Computed values

Formula; Space group; Case; Theory; Remark; Result
the first transition state in the aqueous cleavage of the Ge-Si bond of GeH(OH)2-SiH3 (a cluster model of SiGe) by F⁻; -; "3 further explicit waters, etchant at 1 mol/L, associative path; at this point: Ge-F forms"; B3LYP-D4/C-PCM; -; "Ge–Si_LG distance (LG: leaving group) 2.387 angstrom; imaginary frequency magnitude 51 cm-1; forming Ge–F bond distance 2.584 angstrom; angle between the incoming and leaving groups at the reaction center 74 degrees"
SiH4 adsorbed on bare β-Si3N4(10-10); -; coverage 0.76 per nm², intact; HSE06-D3//r²SCAN+rVV10; "not checked against measurements; at best metastable, as a reacted form is lower in r2SCAN+rVV10"; E_ads (negative for stable adsorption) -0.75 eV
single-layer InSe capped with an antiparallel CdBr₂ monolayer in the AbbA CbA arrangement; -; site letters run upward, cations lowercase and anions uppercase, layers constrained to equal in-plane lattice constants; rev-vdW-DF2 with spin-orbit coupling; not checked against measurements; "E_VBM relative to the top-surface vacuum level, at k = Γ + 0.26(K − Γ) -6.042 eV; VBM weight on layer 1 from the bottom 94 %; VBM weight on layer 2 from the bottom 6 %; Γ-point CB edge position vs. top vacuum level -4.654 eV; projected weight of the lowest-energy conduction band state on layer 1 from the bottom 73 %; projected weight of the lowest-energy conduction band state on layer 2 from the bottom 27 %"
gaseous Ir(SiH3)(CO); -; name: carbonyl(silyl)iridium; r²SCAN-D4//ωB97X-D3(BJ); "not checked against measurements; includes a large, rough spin-orbit shift"; adiabatic EA 1.99 eV
reaction Ru(Me-amd)2(CO)2(g) + 1/8 chd(g) → Ru(s) + 2 CH3NC(CH3)NCH2(g) + 2 CO(g) + 3/4 CH4(g); -; Me-amd: N,N'-dimethylacetamidinate, chd: 1,3-cyclohexadiene; r²SCAN+rVV10//rev-vdW-DF2; this method missed its lab check, putting depositions too far uphill; "ΔE_rxn (electronic) 4.13 eV; Gibbs free energy of reaction at 200 °C and 1 bar partial pressure of each gas 1.22 eV; Gibbs free energy of reaction at 300 °C and 1 bar partial pressure of each gas 0.68 eV; Gibbs free energy of reaction at 400 °C and 1 bar partial pressure of each gas 0.15 eV"
amorphous Al₂O₃ with 7.2 OH/nm²; -; "bis(ethylbenzene)molybdenum adsorbed on a full inhibitor layer of acetylacetone (enol) (bound by Hacac + OH* → C5H7O2* + H2O; 3.6 per nm²), 1.11 nm² supercell"; r²SCAN+rVV10; "crowded by its periodic images; one patch of a glass that a learned potential made; the slab has a lower form"; "minimum distance between hydrogen atoms of the molecule and hydrogen atoms of the inhibitors 2.09 angstrom; z-position of the precursor Mo relative to the top heavy atom of the undisturbed layer 2.4 angstrom; adsorbate net charge from Bader analysis -0.01 e"
amorphous multicomponent oxide with In, Ga and Zn cations in a mole ratio of 3:1:2; -; "O atom (neighbours Zn at 1.93 Å (which has 5 O), Zn at 1.97 Å (4 O), In at 2.13 Å (5 O), In at 2.17 Å (6 O); 2.39 Å from the defect) at interstitial H (charge 0; as H on metal; nearest metals Zn at 1.7 Å, In at 1.9 Å, In at 2.8 Å, Zn at 2.9 Å and Zn at 3.0 Å)"; r²SCAN; "a learned potential made the glass; the structure isn't a minimum in HSE06; this form is never the stable one in HSE06"; "oxygen-17 isotropic hyperfine coupling (HFC) -25.6 MHz; ¹⁷O hyperfine tensor eigenvalue closest to zero -4.5 MHz; intermediate-magnitude principal component of the oxygen-17 hyperfine interaction -4.7 MHz; largest-magnitude principal component of the oxygen-17 hyperfine interaction -67.7 MHz"
pyridine adsorbed on Si0.5Ge0.5(100)-(2×1), with one Cl on each dimer atom; -; coverage 0.82 × 10¹⁴ cm⁻², molecular state; r²SCAN+rVV10; "one random arrangement of the alloy; a bond of the surface opens"; "shortest N_ads–Ge_surf bond distance 2.00 angstrom; largest change in d(C–C) from the free to the adsorbed molecule -0.012 angstrom; largest C-N bond length change upon adsorption 0.012 angstrom"
process Si(OH)(CH₃)(OSiH₃)₂ + H₂O → CH₄ + Si(OH)₂(OSiH₃)₂ in the aqueous phase; -; pure water as a continuum only, non-dissociated solutes at 1 mol/L; DLPNO-CCSD(T)/CBS//B3LYP-D4 plus ωB97M-V/SMD solvation; checked against only a few measurements; free energy of reaction ΔG_r (T = 25 °C) -98.0 kJ/mol
amorphous In-Zn-O with In:Zn = 1:1; -; "O atom (bonded to 1 In and 3 Zn; 3.01 Å from the defect) at interstitial H (charge -1; as H on metal; nearest metals Zn at 1.7 Å, Zn at 1.8 Å, In at 2.2 Å, Zn at 3.3 Å and Zn at 3.3 Å)"; LAK on r²SCAN geometries; "such values missed their lab check; a learned potential made the glass; usually not the lowest form at this charge; includes a lasting rearrangement of the glass"; C_Q(¹⁷O) 1.42 MHz
non-resonant production of the Zn⁺/Cl⁻ ion pair by electron impact on gaseous ZnCl; -; -; CCSD(T)//ωB97X-D3(BJ); not checked against measurements; thermochemical onset at 0 K 7.96 eV
bare Cu(111); -; "O atom (bonded to C; O-C 1.17 Å; one of 2 alike) of intact adsorbed tricarbonyl(1,3-cyclohexadiene)ruthenium, coverage 1.14 per nm²"; RPBE ΔSCF on r²SCAN+rVV10 geometries; "its lab check passed, but had no case like this; at best metastable, as a reacted form is lower"; binding energy E_b of the oxygen 1s level with respect to the Fermi energy after calibration to one experimental line 531.70 eV
Lu₂CoGa₈; P4/mmm, #123; r2SCAN-relaxed structure; r²SCAN; -; average Fermi velocity 7.83 ×10⁵ m/s
dissociation of gaseous MnCl(CO)₂ into MnCl(CO) and CO; -; -; B2GP-PLYP-D3(BJ)//ωB97X-D3(BJ); "not checked against measurements; spin-contaminated"; D_0 0.68 eV
amorphous SiO₂ with a free OH density of 1.4 nm⁻²; -; etch step (*O)3Si(OH) + HCl(g) → (*O)3SiCl + H2O(g) (HCl replacing OH), at the silicon atom originally bound to oxygen at 1.62, 1.63, 1.65 and 1.66 Å, with the 1.62 Å bond being cleaved, 1.45 nm² slab model; HSE06-D3(BJ)//r²SCAN+rVV10; "not checked against measurements; one patch of a glass that a learned potential made; one site of one small amorphous model; the surface is metastable, as it has a lower form"; "adsorption energy E_ads before reaction (negative = exothermic) -0.39 eV; net energy change from isolated reactants to isolated products 0.07 eV; reaction energy before product desorption (relative to isolated reactants) 0.03 eV; desorption energy E_des of the volatile product 0.04 eV"
cleavage of the Ge–Si bond by aqueous HF₂⁻ in the GeF₃-SiH₃ cluster model of SiGe; -; extra explicit waters: 3, etchant: 1 M, mechanism: associative; LC-ωPBE-D3(BJ)/SMD//B3LYP-D4; "this method missed its lab check; ωB97M-V's barriers for Ge and SiGe are far above those from measured etch rates"; "effective activation Gibbs energy at 25 °C (maximum rise above the lowest preceding minimum, reactants included) 144.1 kJ/mol; log10 of the per-bond transition state theory rate in s⁻¹ at 25 °C in 1 M etchant -12.5"